Relaxed structures from a DFT study of Ti on Mo's site in free-standing monolayer MoS2 (2H) under 2% biaxial compression

They can include metastable forms and reference structures, such as a clean host or a free molecule. Learned potentials proposed many of the starting structures, and made any amorphous part.

A slab (Mo35S72Ti, charge +1, net moment 1 μB), relaxed in HSE06:
108
Lattice="18.5239 0 0 -9.262 16.0422 0 0 0 19" pbc="T T F"
S 3.086 1.779 7.94
S 6.179 1.786 7.93
S 9.262 1.785 7.928
S 12.344 1.785 7.929
S 15.438 1.782 7.938
S -1.55 4.486 7.922
S 1.55 4.486 7.921
S 4.636 4.459 7.929
S 7.72 4.457 7.93
S 10.804 4.457 7.93
S 13.888 4.46 7.929
S -3.091 7.137 7.929
S 0 7.14 7.93
S 3.09 7.136 7.929
S 6.176 7.129 7.929
S 9.262 7.128 7.93
S 12.347 7.129 7.928
S -4.627 9.798 7.929
S -1.542 9.804 7.929
S 1.542 9.804 7.929
S 4.627 9.798 7.929
S 7.717 9.797 7.929
S 10.805 9.798 7.93
S -6.151 12.456 7.92
S -3.079 12.472 7.93
S 0 12.476 7.928
S 3.078 12.472 7.929
S 6.151 12.457 7.92
S 9.264 12.479 7.94
S -7.69 15.134 7.95
S -4.601 15.141 7.92
S 4.602 15.141 7.922
S -1.537 15.15 7.929
S 1.536 15.151 7.929
S 0.001 1.813 7.951
S 7.692 15.134 7.95
Mo 6.184 0 9.5
Mo 9.262 0.003 9.5
Mo 12.339 0.001 9.499
Mo -1.555 2.73 9.5
Mo 1.552 2.731 9.5
Mo 4.635 2.677 9.5
Mo 7.721 2.674 9.5
Mo 10.803 2.675 9.499
Mo 13.889 2.676 9.499
Mo 6.176 5.349 9.5
Mo 9.262 5.347 9.5
Mo 12.347 5.349 9.5
Mo -3.093 5.356 9.5
Mo 0.001 5.359 9.5
Mo 3.093 5.355 9.5
Mo -1.545 8.026 9.5
Mo 1.545 8.026 9.5
Mo 4.633 8.02 9.5
Mo 7.717 8.018 9.5
Mo 10.807 8.018 9.5
Mo 13.89 8.02 9.5
Mo -6.17 10.686 9.5
Mo -3.084 10.691 9.5
Mo 0 10.695 9.5
Mo 3.084 10.691 9.5
Mo 6.171 10.685 9.5
Mo 9.26 10.689 9.5
Mo -7.672 13.328 9.5
Mo 7.673 13.332 9.5
Mo -4.622 13.364 9.5
Mo -1.538 13.368 9.5
Mo 1.539 13.368 9.5
Mo 4.621 13.362 9.499
Ti -9.258 16.039 9.5
Mo -6.117 16.022 9.5
Mo 6.121 16.024 9.499
S 0.001 1.813 11.048
S -7.69 15.135 11.05
S 7.692 15.134 11.048
S 3.086 1.78 11.06
S 6.179 1.786 11.07
S 9.262 1.785 11.071
S 12.344 1.785 11.069
S 15.438 1.782 11.06
S -1.55 4.486 11.078
S 1.55 4.486 11.079
S 4.636 4.46 11.07
S 7.72 4.457 11.069
S 10.804 4.457 11.069
S 13.888 4.459 11.07
S -3.091 7.136 11.07
S 0 7.14 11.07
S 3.09 7.136 11.07
S 6.176 7.129 11.071
S 9.262 7.128 11.069
S 12.347 7.129 11.071
S -4.627 9.798 11.07
S -1.542 9.804 11.071
S 1.542 9.804 11.071
S 4.627 9.798 11.07
S 7.717 9.797 11.07
S 10.805 9.798 11.069
S -6.151 12.457 11.08
S -3.078 12.472 11.069
S 0 12.476 11.071
S 3.078 12.472 11.07
S 6.151 12.457 11.078
S 9.263 12.479 11.06
S -4.601 15.141 11.08
S 4.602 15.141 11.077
S -1.536 15.15 11.07
S 1.537 15.151 11.07

A slab (Mo35S72Ti, net moment 2 μB), relaxed in HSE06:
108
Lattice="18.5239 0 0 -9.262 16.0422 0 0 0 19" pbc="T T F"
S -0.006 1.806 7.938
S 3.096 1.787 7.925
S 6.18 1.783 7.931
S 9.262 1.783 7.931
S 12.348 1.784 7.932
S 15.444 1.779 7.943
S -1.545 4.484 7.923
S 1.55 4.463 7.932
S 4.634 4.46 7.931
S 7.72 4.457 7.93
S 10.805 4.456 7.931
S 13.891 4.458 7.93
S -3.088 7.135 7.931
S 0.002 7.137 7.929
S 3.088 7.133 7.928
S 6.176 7.129 7.93
S 9.262 7.129 7.931
S 12.349 7.13 7.93
S -4.626 9.8 7.931
S -1.542 9.804 7.929
S 1.542 9.803 7.93
S 4.626 9.797 7.93
S 7.719 9.802 7.931
S 10.807 9.801 7.93
S -6.151 12.462 7.922
S -3.08 12.476 7.93
S -0.001 12.476 7.93
S 3.078 12.471 7.931
S 6.15 12.459 7.92
S 9.263 12.486 7.943
S -7.7 15.134 7.938
S -1.54 15.15 7.929
S 1.536 15.149 7.93
S 4.603 15.139 7.921
S -4.621 15.152 7.932
S 7.697 15.138 7.958
Ti 0.037 0.021 9.5
Mo 3.105 0.018 9.499
Mo 9.26 0 9.5
Mo -1.539 2.726 9.5
Mo 1.567 2.679 9.499
Mo 4.636 2.676 9.499
Mo 7.721 2.676 9.5
Mo 10.805 2.673 9.5
Mo 13.892 2.677 9.5
Mo 6.178 5.349 9.5
Mo 9.263 5.348 9.5
Mo 12.35 5.349 9.5
Mo -3.091 5.354 9.5
Mo -0.001 5.358 9.5
Mo 3.091 5.357 9.499
Mo -4.631 8.021 9.5
Mo -1.542 8.025 9.5
Mo 1.545 8.024 9.5
Mo 4.63 8.019 9.5
Mo 7.718 8.021 9.5
Mo 10.807 8.02 9.5
Mo -6.171 10.688 9.5
Mo -3.083 10.694 9.5
Mo 0 10.694 9.5
Mo 3.083 10.691 9.5
Mo 6.168 10.687 9.5
Mo 9.265 10.692 9.5
Mo -7.67 13.345 9.5
Mo 7.67 13.332 9.5
Mo -4.622 13.362 9.5
Mo -1.54 13.368 9.5
Mo 1.538 13.367 9.5
Mo 4.62 13.362 9.5
Mo -3.077 16.04 9.5
Mo 3.078 16.039 9.5
Mo 6.12 16.019 9.5
S 7.697 15.138 11.042
S -0.005 1.807 11.061
S 3.096 1.787 11.073
S 6.18 1.783 11.068
S 9.262 1.783 11.069
S 12.348 1.784 11.068
S 15.444 1.779 11.057
S -1.545 4.484 11.077
S 1.55 4.463 11.067
S 4.634 4.46 11.068
S 7.72 4.457 11.069
S 10.805 4.456 11.068
S 13.891 4.458 11.07
S -3.088 7.135 11.069
S 0.002 7.137 11.07
S 3.088 7.133 11.071
S 6.175 7.129 11.069
S 9.262 7.129 11.068
S 12.349 7.13 11.069
S -4.626 9.8 11.069
S -1.542 9.804 11.07
S 1.542 9.803 11.07
S 4.626 9.797 11.07
S 7.719 9.802 11.068
S 10.807 9.801 11.07
S -6.151 12.462 11.077
S -3.08 12.476 11.07
S -0.001 12.475 11.07
S 3.078 12.471 11.069
S 6.151 12.458 11.08
S 9.263 12.486 11.057
S -7.7 15.134 11.061
S -1.541 15.15 11.071
S 1.536 15.149 11.07
S 4.603 15.139 11.08
S -4.622 15.153 11.067

A slab (Mo35S72Ti), relaxed in HSE06:
108
Lattice="18.5239 0 0 -9.262 16.0422 0 0 0 19" pbc="T T F"
S 3.105 1.786 7.926
S 6.183 1.784 7.932
S 9.265 1.782 7.931
S 12.356 1.782 7.931
S -1.542 4.499 7.919
S 1.556 4.472 7.931
S 4.637 4.463 7.932
S 7.723 4.456 7.931
S 10.809 4.454 7.933
S 13.897 4.45 7.931
S -3.09 7.138 7.932
S 0.003 7.142 7.929
S 3.089 7.137 7.928
S 6.176 7.129 7.932
S 9.264 7.126 7.931
S 12.351 7.127 7.931
S -4.631 9.805 7.93
S -1.546 9.808 7.93
S 1.541 9.805 7.931
S 4.625 9.798 7.928
S 7.715 9.795 7.932
S 10.808 9.796 7.932
S -6.179 12.476 7.936
S -3.09 12.479 7.931
S -0.005 12.477 7.93
S 3.078 12.468 7.929
S 6.167 12.459 7.931
S 9.267 12.46 7.925
S -7.714 15.149 7.898
S 1.535 15.149 7.932
S 4.595 15.128 7.919
S -4.632 15.155 7.936
S -1.545 15.15 7.93
S 0.003 1.814 7.965
S 15.468 1.765 7.95
S 7.692 15.133 7.965
Mo 3.094 0.024 9.5
Mo 6.18 0 9.5
Mo 9.259 0 9.5
Mo 12.343 -0.001 9.5
Mo -1.518 2.75 9.5
Mo 1.577 2.687 9.5
Mo 4.64 2.678 9.5
Mo 7.725 2.675 9.5
Mo 10.811 2.67 9.5
Mo 13.904 2.667 9.5
Mo 6.18 5.348 9.5
Mo 9.265 5.345 9.5
Mo 12.355 5.344 9.5
Mo -3.09 5.353 9.5
Mo 0.001 5.365 9.5
Mo 3.094 5.363 9.5
Mo -4.633 8.024 9.5
Mo -1.543 8.028 9.5
Mo 1.546 8.026 9.5
Mo 4.63 8.022 9.5
Mo 7.72 8.016 9.5
Mo 10.807 8.014 9.5
Mo -6.173 10.69 9.5
Mo -3.088 10.696 9.5
Mo -0.003 10.696 9.5
Mo 3.084 10.69 9.5
Mo 6.164 10.681 9.5
Mo 9.262 10.685 9.5
Mo 7.723 13.333 9.5
Mo -4.633 13.369 9.5
Mo -1.545 13.369 9.5
Mo 1.538 13.364 9.5
Mo 4.616 13.359 9.5
Mo 10.787 13.35 9.5
Ti -9.164 15.986 9.5
Mo 6.122 15.982 9.5
S 0.003 1.814 11.035
S 15.468 1.764 11.05
S 7.693 15.133 11.035
S 3.104 1.786 11.075
S 6.183 1.784 11.069
S 9.265 1.782 11.07
S 12.357 1.782 11.069
S 13.897 4.45 11.069
S -1.542 4.499 11.081
S 1.556 4.471 11.069
S 4.636 4.463 11.069
S 7.723 4.456 11.07
S 10.809 4.454 11.068
S -3.089 7.138 11.068
S 0.003 7.142 11.071
S 3.089 7.137 11.073
S 6.176 7.129 11.069
S 9.264 7.126 11.07
S 12.351 7.127 11.07
S -4.631 9.805 11.07
S -1.546 9.808 11.07
S 1.541 9.805 11.07
S 4.625 9.798 11.073
S 7.715 9.795 11.068
S 10.808 9.796 11.069
S -6.179 12.476 11.065
S -3.09 12.479 11.069
S -0.005 12.477 11.07
S 3.078 12.468 11.071
S 6.167 12.459 11.069
S 9.267 12.46 11.075
S -7.715 15.149 11.102
S 1.536 15.149 11.068
S 4.595 15.128 11.081
S -4.632 15.155 11.065
S -1.545 15.15 11.07

A slab (Mo35S72Ti), relaxed in HSE06:
108
Lattice="18.5239 0 0 -9.262 16.0422 0 0 0 19" pbc="T T F"
S -0.004 1.808 7.94
S 3.096 1.787 7.927
S 6.18 1.783 7.932
S 9.262 1.783 7.931
S 12.348 1.783 7.932
S 15.444 1.78 7.942
S -1.545 4.485 7.924
S 1.55 4.465 7.932
S 4.634 4.46 7.932
S 7.72 4.457 7.931
S 10.805 4.456 7.932
S 13.891 4.458 7.93
S -3.088 7.135 7.931
S 0.003 7.137 7.93
S 3.088 7.133 7.929
S 6.176 7.129 7.931
S 9.262 7.129 7.932
S 12.349 7.13 7.931
S -4.626 9.8 7.931
S -1.542 9.804 7.93
S 1.542 9.803 7.93
S 4.626 9.797 7.93
S 7.719 9.802 7.932
S 10.807 9.801 7.93
S -6.15 12.461 7.924
S -3.079 12.475 7.93
S -0.001 12.475 7.93
S 3.077 12.471 7.93
S 6.15 12.458 7.921
S 9.264 12.485 7.943
S -7.698 15.134 7.94
S -1.54 15.15 7.929
S 1.536 15.149 7.93
S 4.602 15.139 7.921
S -4.62 15.152 7.932
S 7.698 15.139 7.96
Ti 0.037 0.021 9.5
Mo 3.108 0.016 9.5
Mo 9.26 0 9.5
Mo -1.541 2.726 9.5
Mo 1.567 2.682 9.5
Mo 4.636 2.676 9.5
Mo 7.721 2.676 9.5
Mo 10.805 2.673 9.5
Mo 13.892 2.677 9.5
Mo 6.178 5.349 9.5
Mo 9.263 5.348 9.5
Mo 12.349 5.349 9.5
Mo -3.092 5.355 9.5
Mo 0 5.359 9.5
Mo 3.091 5.357 9.5
Mo -4.631 8.021 9.5
Mo -1.542 8.025 9.5
Mo 1.545 8.024 9.5
Mo 4.63 8.019 9.5
Mo 7.718 8.021 9.5
Mo 10.807 8.02 9.5
Mo -6.17 10.687 9.5
Mo -3.083 10.694 9.5
Mo 0 10.694 9.5
Mo 3.083 10.691 9.5
Mo 6.168 10.686 9.5
Mo 9.264 10.693 9.5
Mo -7.671 13.343 9.5
Mo 7.671 13.332 9.5
Mo -4.621 13.362 9.5
Mo -1.54 13.368 9.5
Mo 1.538 13.367 9.5
Mo 4.619 13.361 9.5
Mo -3.077 16.04 9.5
Mo 3.077 16.04 9.5
Mo 6.12 16.02 9.5
S 7.698 15.139 11.04
S -0.005 1.808 11.06
S 3.096 1.787 11.074
S 6.18 1.783 11.068
S 9.262 1.783 11.069
S 12.348 1.783 11.068
S 15.444 1.78 11.058
S -1.545 4.485 11.076
S 1.55 4.465 11.068
S 4.634 4.46 11.068
S 7.72 4.457 11.07
S 10.805 4.456 11.068
S 13.891 4.458 11.07
S -3.088 7.135 11.069
S 0.003 7.137 11.07
S 3.088 7.133 11.071
S 6.176 7.129 11.069
S 9.262 7.129 11.068
S 12.349 7.13 11.07
S -4.626 9.8 11.069
S -1.542 9.804 11.071
S 1.542 9.803 11.07
S 4.626 9.797 11.07
S 7.719 9.802 11.069
S 10.806 9.801 11.07
S -6.15 12.461 11.077
S -3.079 12.475 11.07
S -0.001 12.475 11.07
S 3.077 12.471 11.07
S 6.15 12.458 11.079
S 9.264 12.485 11.057
S -7.698 15.134 11.06
S -1.54 15.15 11.071
S 1.536 15.149 11.07
S 4.602 15.139 11.079
S -4.62 15.152 11.068

A slab (Mo35S72Ti, charge +2, net moment 2 μB), relaxed in HSE06:
108
Lattice="18.5239 0 0 -9.262 16.0422 0 0 0 19" pbc="T T F"
S 3.09 1.781 7.938
S 6.182 1.786 7.929
S 9.26 1.784 7.926
S 12.345 1.787 7.929
S 15.449 1.775 7.94
S -1.549 4.497 7.918
S 1.554 4.488 7.921
S 4.636 4.46 7.928
S 7.721 4.458 7.928
S 10.804 4.456 7.93
S 13.886 4.457 7.929
S -3.091 7.136 7.929
S 0 7.142 7.929
S 3.091 7.138 7.927
S 6.177 7.128 7.927
S 9.261 7.126 7.928
S 12.347 7.13 7.926
S -4.628 9.797 7.928
S -1.543 9.806 7.926
S 1.543 9.804 7.927
S 4.625 9.796 7.927
S 7.717 9.797 7.928
S 10.806 9.795 7.929
S -6.152 12.457 7.921
S -3.078 12.472 7.929
S -0.002 12.475 7.926
S 3.077 12.471 7.929
S 6.152 12.452 7.921
S 9.265 12.475 7.938
S -7.688 15.133 7.942
S -4.602 15.141 7.921
S 4.592 15.135 7.918
S -1.537 15.152 7.928
S 1.536 15.15 7.93
S -0.002 1.818 7.96
S 7.686 15.134 7.96
Mo 6.184 0 9.5
Mo 9.262 0.005 9.5
Mo 12.34 0.005 9.5
Mo -1.552 2.75 9.5
Mo 1.554 2.73 9.5
Mo 4.638 2.678 9.5
Mo 7.723 2.676 9.5
Mo 10.801 2.672 9.5
Mo 13.898 2.671 9.5
Mo 6.176 5.349 9.5
Mo 9.262 5.347 9.5
Mo 0.002 5.359 9.5
Mo 3.095 5.36 9.5
Mo 12.348 5.352 9.5
Mo 15.428 5.352 9.5
Mo -1.545 8.029 9.5
Mo 1.545 8.025 9.5
Mo 4.634 8.019 9.5
Mo 7.718 8.019 9.5
Mo 10.806 8.015 9.5
Mo 13.889 8.019 9.5
Mo -6.171 10.686 9.5
Mo -3.085 10.69 9.5
Mo 0 10.694 9.5
Mo 3.084 10.691 9.5
Mo 6.168 10.681 9.5
Mo 9.262 10.686 9.5
Mo -7.678 13.326 9.5
Mo 7.675 13.332 9.5
Mo -4.622 13.363 9.5
Mo -1.538 13.369 9.5
Mo 1.536 13.365 9.5
Mo 4.621 13.36 9.5
Ti -9.229 16.024 9.5
Mo -6.118 16.028 9.5
Mo 6.105 16.01 9.5
S -0.002 1.818 11.04
S 7.686 15.134 11.041
S 3.091 1.782 11.062
S 6.182 1.786 11.071
S 9.26 1.784 11.074
S 12.345 1.788 11.071
S 15.449 1.775 11.06
S -1.549 4.498 11.082
S 1.554 4.488 11.079
S 4.636 4.461 11.072
S 7.721 4.459 11.071
S 10.804 4.457 11.069
S 13.886 4.457 11.07
S -3.091 7.136 11.07
S 0 7.142 11.071
S 3.091 7.139 11.072
S 6.177 7.128 11.072
S 9.261 7.126 11.071
S 12.347 7.13 11.074
S -4.628 9.797 11.071
S -1.542 9.806 11.073
S 1.543 9.804 11.072
S 4.625 9.795 11.072
S 7.717 9.796 11.072
S 10.806 9.795 11.071
S -6.152 12.457 11.079
S -3.078 12.472 11.07
S -0.002 12.475 11.073
S 3.076 12.471 11.071
S 6.152 12.451 11.079
S 9.264 12.474 11.063
S -7.688 15.133 11.059
S -4.602 15.141 11.08
S 4.592 15.135 11.082
S -1.537 15.152 11.071
S 1.536 15.15 11.07

A slab (Mo35S72Ti, charge -1, net moment 1 μB), relaxed in r2SCAN+rVV10:
108
Lattice="18.6531 0 0 -9.3265 16.154 0 0 0 19" pbc="T T F"
S 0.001 1.815 7.944
S 3.112 1.793 7.925
S 6.219 1.793 7.925
S 9.328 1.793 7.924
S 12.438 1.793 7.923
S 15.56 1.786 7.935
S -1.553 4.513 7.917
S 1.56 4.5 7.922
S 4.664 4.489 7.925
S 7.773 4.486 7.925
S 10.883 4.486 7.925
S 13.993 4.485 7.924
S -3.108 7.186 7.923
S 0.002 7.189 7.922
S 3.109 7.184 7.922
S 6.218 7.179 7.925
S 9.327 7.179 7.924
S 12.437 7.179 7.924
S -4.66 9.871 7.923
S -1.553 9.873 7.922
S 1.553 9.872 7.922
S 4.659 9.868 7.921
S 7.771 9.87 7.925
S 10.883 9.871 7.925
S -6.211 12.559 7.924
S -3.105 12.562 7.923
S -0.001 12.562 7.922
S 3.102 12.557 7.921
S 6.209 12.552 7.921
S 9.33 12.562 7.924
S -7.76 15.249 7.92
S 4.641 15.242 7.917
S 7.756 15.246 7.943
S -4.655 15.253 7.924
S -1.552 15.253 7.923
S 1.549 15.253 7.923
Mo 3.129 0.004 9.501
Mo -1.547 2.739 9.5
Mo 1.57 2.711 9.501
Mo 4.665 2.693 9.501
Mo 7.774 2.691 9.501
Mo 10.883 2.69 9.5
Mo 13.995 2.689 9.5
Mo -3.109 5.393 9.5
Mo 0.003 5.399 9.501
Mo 3.111 5.396 9.501
Mo 6.219 5.385 9.501
Mo 9.328 5.384 9.501
Mo 12.439 5.384 9.5
Mo -4.662 8.079 9.501
Mo -1.552 8.082 9.501
Mo 1.556 8.082 9.501
Mo 4.661 8.078 9.501
Mo 7.772 8.076 9.501
Mo 10.883 8.075 9.501
Mo -6.21 10.765 9.501
Mo -3.105 10.768 9.501
Mo 0 10.769 9.5
Mo 3.105 10.766 9.5
Mo 6.209 10.762 9.5
Mo 9.327 10.767 9.5
Mo 7.763 13.439 9.5
Mo 10.886 13.442 9.5
Mo -4.656 13.457 9.501
Mo -1.552 13.459 9.501
Mo 1.551 13.457 9.5
Mo 4.652 13.452 9.5
Ti -9.285 16.131 9.5
Mo -3.102 16.149 9.501
Mo 6.181 16.123 9.499
Mo -0.001 16.151 9.5
Mo 3.101 16.15 9.5
S 0.001 1.814 11.057
S 3.112 1.793 11.077
S 6.22 1.793 11.077
S 9.328 1.793 11.077
S 12.439 1.793 11.076
S 15.56 1.785 11.064
S -1.553 4.513 11.083
S 1.56 4.5 11.08
S 4.664 4.489 11.077
S 7.773 4.486 11.077
S 10.883 4.486 11.076
S 13.993 4.485 11.076
S -3.108 7.185 11.078
S 0.002 7.189 11.079
S 3.109 7.185 11.08
S 6.218 7.179 11.077
S 9.327 7.179 11.077
S 12.437 7.179 11.077
S -4.66 9.871 11.079
S -1.553 9.873 11.079
S 1.553 9.873 11.079
S 4.659 9.869 11.079
S 7.77 9.87 11.076
S 10.883 9.871 11.076
S -6.211 12.559 11.077
S -3.105 12.562 11.078
S -0.001 12.562 11.079
S 3.102 12.557 11.079
S 6.209 12.553 11.079
S 9.329 12.562 11.077
S -7.76 15.249 11.08
S 4.642 15.242 11.082
S 7.756 15.246 11.056
S -4.655 15.253 11.078
S -1.552 15.253 11.079
S 1.55 15.253 11.077

A slab (Mo35S72Ti, charge -1, net moment 1 μB), relaxed in HSE06:
108
Lattice="18.5239 0 0 -9.262 16.0422 0 0 0 19" pbc="T T F"
S 0 1.801 7.95
S 3.093 1.782 7.932
S 6.177 1.781 7.933
S 9.263 1.781 7.932
S 12.352 1.781 7.932
S 15.453 1.773 7.946
S -1.542 4.485 7.923
S 1.549 4.467 7.93
S 4.632 4.459 7.933
S 7.719 4.456 7.933
S 10.808 4.455 7.933
S 13.896 4.454 7.932
S -3.088 7.137 7.932
S 0.002 7.139 7.93
S 3.088 7.135 7.93
S 6.174 7.13 7.933
S 9.263 7.129 7.933
S 12.351 7.13 7.932
S -4.629 9.805 7.931
S -1.543 9.806 7.93
S 1.542 9.805 7.931
S 4.627 9.801 7.93
S 7.716 9.801 7.933
S 10.808 9.802 7.933
S -6.171 12.474 7.932
S -3.086 12.476 7.931
S -0.002 12.476 7.931
S 3.08 12.47 7.931
S 6.168 12.467 7.93
S 9.265 12.473 7.933
S -7.709 15.146 7.921
S -4.627 15.15 7.932
S -1.543 15.148 7.931
S 1.537 15.148 7.932
S 4.607 15.135 7.923
S 7.702 15.142 7.95
Mo 3.104 0.008 9.5
Mo -1.534 2.728 9.5
Mo 1.564 2.691 9.5
Mo 4.635 2.676 9.5
Mo 7.721 2.673 9.501
Mo 10.808 2.671 9.5
Mo 13.896 2.672 9.5
Mo 6.176 5.348 9.501
Mo 9.263 5.347 9.501
Mo 12.353 5.347 9.5
Mo -3.088 5.356 9.5
Mo 0.001 5.362 9.5
Mo 3.089 5.358 9.501
Mo -4.63 8.024 9.5
Mo -1.542 8.027 9.5
Mo 1.545 8.026 9.5
Mo 4.629 8.022 9.501
Mo 7.718 8.019 9.501
Mo 10.807 8.019 9.501
Mo -6.169 10.692 9.501
Mo -3.085 10.695 9.5
Mo -0.001 10.695 9.5
Mo 3.084 10.691 9.501
Mo 6.166 10.688 9.501
Mo 9.262 10.69 9.501
Mo 7.714 13.343 9.501
Mo -4.627 13.366 9.5
Mo -1.542 13.366 9.5
Mo 1.539 13.364 9.5
Mo 4.619 13.36 9.5
Mo 10.807 13.35 9.5
Ti -9.216 16.016 9.501
Mo -3.082 16.039 9.5
Mo -0.002 16.04 9.5
Mo 3.08 16.038 9.5
Mo 6.132 16.006 9.5
S 0 1.801 11.05
S 3.092 1.782 11.068
S 6.177 1.781 11.068
S 9.263 1.781 11.069
S 12.352 1.781 11.069
S 15.453 1.773 11.053
S -1.542 4.485 11.077
S 1.549 4.467 11.071
S 4.632 4.459 11.068
S 7.719 4.456 11.068
S 10.808 4.455 11.068
S 13.896 4.454 11.068
S -3.087 7.137 11.069
S 0.002 7.139 11.07
S 3.087 7.135 11.071
S 6.174 7.13 11.069
S 9.263 7.129 11.068
S 12.351 7.129 11.069
S -4.629 9.804 11.07
S -1.543 9.806 11.07
S 1.542 9.805 11.07
S 4.627 9.801 11.071
S 7.716 9.801 11.068
S 10.808 9.802 11.068
S -6.171 12.474 11.069
S -3.086 12.476 11.07
S -0.002 12.476 11.07
S 3.08 12.471 11.07
S 6.168 12.468 11.071
S 9.265 12.473 11.069
S -7.709 15.146 11.079
S -4.627 15.15 11.069
S -1.543 15.148 11.07
S 1.538 15.148 11.069
S 4.607 15.135 11.077
S 7.702 15.142 11.05

A slab (Mo35S72Ti, charge -2), relaxed in r2SCAN+rVV10:
108
Lattice="18.6531 0 0 -9.3265 16.154 0 0 0 19" pbc="T T F"
S 0 1.798 7.926
S 3.104 1.792 7.929
S 6.216 1.791 7.925
S 9.327 1.792 7.924
S 12.438 1.791 7.925
S 15.55 1.791 7.929
S -1.553 4.494 7.92
S 1.552 4.494 7.92
S 4.659 4.487 7.925
S 7.771 4.486 7.925
S 10.883 4.486 7.925
S 13.994 4.487 7.925
S -3.106 7.183 7.922
S 0 7.185 7.922
S 3.106 7.183 7.923
S 6.215 7.181 7.925
S 9.326 7.181 7.925
S 12.438 7.181 7.924
S -4.659 9.873 7.922
S -1.552 9.873 7.922
S 1.553 9.873 7.922
S 4.659 9.872 7.923
S 7.77 9.875 7.925
S 10.883 9.875 7.925
S -6.21 12.562 7.92
S -3.104 12.561 7.922
S 0 12.562 7.922
S 3.105 12.562 7.922
S 6.211 12.562 7.92
S 9.327 12.57 7.928
S -7.768 15.254 7.927
S -4.657 15.251 7.92
S -1.552 15.252 7.923
S 1.553 15.252 7.923
S 4.658 15.251 7.92
S 7.769 15.255 7.927
Ti 0.001 0 9.499
Mo -1.559 2.71 9.5
Mo 1.56 2.71 9.499
Mo 4.663 2.692 9.5
Mo 7.772 2.689 9.5
Mo 10.882 2.689 9.5
Mo 13.991 2.692 9.5
Mo -3.105 5.392 9.5
Mo 0 5.394 9.5
Mo 3.104 5.392 9.5
Mo 6.215 5.385 9.5
Mo 9.327 5.384 9.5
Mo 12.438 5.386 9.5
Mo -4.66 8.079 9.5
Mo -1.553 8.082 9.5
Mo 1.553 8.081 9.5
Mo 4.659 8.079 9.5
Mo 7.77 8.078 9.5
Mo 10.883 8.078 9.5
Mo -6.209 10.769 9.5
Mo -3.104 10.768 9.5
Mo 0 10.769 9.5
Mo 3.104 10.768 9.5
Mo 6.209 10.769 9.5
Mo 9.326 10.77 9.5
Mo -7.759 13.448 9.5
Mo 7.76 13.448 9.5
Mo -4.654 13.456 9.5
Mo -1.551 13.457 9.5
Mo 1.551 13.458 9.5
Mo 4.655 13.457 9.5
Mo -6.198 16.149 9.5
Mo -3.104 16.146 9.5
Mo 0 16.149 9.5
Mo 3.105 16.146 9.5
Mo 6.199 16.149 9.5
S 0.001 1.798 11.073
S 3.104 1.792 11.071
S 6.216 1.791 11.075
S 9.327 1.792 11.076
S 12.438 1.791 11.075
S 15.55 1.792 11.071
S -1.552 4.494 11.079
S 1.552 4.494 11.08
S 4.659 4.487 11.075
S 7.77 4.486 11.075
S 10.883 4.486 11.075
S 13.994 4.487 11.075
S -3.106 7.183 11.077
S 0 7.184 11.078
S 3.106 7.182 11.077
S 6.215 7.181 11.075
S 9.326 7.181 11.075
S 12.438 7.181 11.075
S -4.659 9.872 11.077
S -1.552 9.873 11.078
S 1.553 9.873 11.078
S 4.659 9.872 11.078
S 7.77 9.875 11.075
S 10.883 9.875 11.075
S -6.211 12.562 11.08
S -3.104 12.561 11.078
S 0 12.561 11.078
S 3.104 12.561 11.078
S 6.211 12.562 11.08
S 9.327 12.57 11.072
S -7.768 15.254 11.073
S -4.658 15.251 11.08
S -1.552 15.252 11.077
S 1.553 15.252 11.077
S 4.658 15.251 11.08
S 7.77 15.255 11.073
